DFT results

Calculations on Ni3 Pt1 Si6 V2 (space group Fmm2, #42) with r²SCAN (remark: doubtful: the reference from which the result counts may be unsound) yield an enthalpy of mixing ΔH_mix from the P4̄m2 end members VNi₂Si₃ and VPt₂Si₃ of 4.669 meV/atom.